{"compound": "BaCaO6Zr2", "space_group": "Cmmm", "method": "DFT (PBE)", "remark": "doubtful: it includes the strain energy of another functional's geometry", "energy per atom referenced to form 1 in space group P4/mmm [meV per atom]": -17.46}